{"formula": "a-InGaZnO4 (cooling rate 270 K/ps)", "case": "In atom (bonded to 6 O at 2.02 to 2.30 Å), defect-free, melt-quenched sample 3", "xc": "DFT-r2SCAN", "remark": "such values missed their lab check, which had only other elements; a learned potential made the glass; the sign means little, as η is near 1", "QCC C_Q for In-115 [MHz]": 288, "quadrupole asymmetry parameter η": 0.94}